According to HSE06, HfZrMo (space group I4mm) has a D(E) averaged from about 0.2 eV below to about 0.2 eV above EF of 1.127 states/eV per atom and a Fermi-surface average of vF of 3.688 10⁵ m/s.
According to HSE06, MgHgZn6SeSTe6 (space group Cm) has a mass density of 5.495 g/cm^3, a ⟨dNN⟩ of 2.577 Å, an a of 28.18 Å, a unit-cell edge length b of 4.313 Å, a lattice constant c of 7.458 Å and a lattice angle β of the conventional cell of 95.04 degrees.
At the HSE06 level, Nb8MoRh7 (space group Cmmm) (large pair separation) (remark: doubtful: it includes the strain energy of another functional's geometry) shows a defect pairing energy (negative when pairing is favourable) of -0.859 eV.
At the r2SCAN+rVV10 level, W4C3 (space group R-3m) shows a cell volume per atom of 11.2 A^3/atom.